crystal & system & method & remark & E(+3/0) − EV, with EV of amorphous In2O3 [eV] \\
\hline
In vacancy with added H near the amorphous HfO2/amorphous In2O3 interface & d_int = 3.0 Å (in a-In2O3, from interface #1) & r2SCAN meta-GGA & one site in one model; the glass itself may hold the carrier; includes a wider rearrangement of the stack; a broken-symmetry spin state; its depth differs with its charge; the same calculation in HSE06 missed its lab check & 0.15 \\